Simulation summary

LaNiN3 (C2/m) / r2SCAN / electron mass (along b) 1.0 m_e / electron mass (along c) 1.1 m_e / electron mass (normal to the bc plane) 14 m_e
NaSc(HPO4)2 (Cc) / r2SCAN / electron mass (at 15° from the normal to the bc plane) 23 m_e / electron mass (along b) 32 m_e
CsRu(PO4)2 (P-3) / r2SCAN / electron mass (in the ab plane) 1.7 m_e
Cs2KPdF6 (I4/mmm) / r2SCAN / electron mass (in the ab plane) 24 m_e
CCl2F2 (Fdd2) / r2SCAN+rVV10 / electron mass (along a) 2.1 m_e / electron mass (along c) 3.4 m_e / electron mass (along b) 5.5 m_e
IrSiS (P2_1) / r2SCAN / electron mass (at 5° from the normal to the bc plane) 1.0 m_e / electron mass (at 5° from c) 2.6 m_e / electron mass (along b) 3.6 m_e
Li7TaO6 (R3) / r2SCAN / electron mass (in the ab plane) 2.9 m_e / electron mass (along c) 16 m_e
RbZnVCl6 (C2) / r2SCAN+U+rVV10 / electron mass (along b) 15 m_e / electron mass (at 15° from the normal to the bc plane) 27 m_e
C11H12O5 (Cc) / r2SCAN+rVV10 / electron mass (along b) 8.8 m_e / electron mass (at 18° from the normal to the bc plane) 10 m_e / electron mass (at 18° from c) 25 m_e
CsCoScCl6 (C2) / r2SCAN+U+rVV10 / electron mass (along b) 13 m_e / electron mass (along a) 22 m_e
BaCaTc2O8 (P-3m1) / r2SCAN / electron mass (in the ab plane) 4.2 m_e
Tl3Sm2BiSe6 (C2/m) / r2SCAN+rVV10 / electron mass (along [10−1]) 0.13 m_e / electron mass (at 5° from [101]) 0.42 m_e / electron mass (along b) 0.45 m_e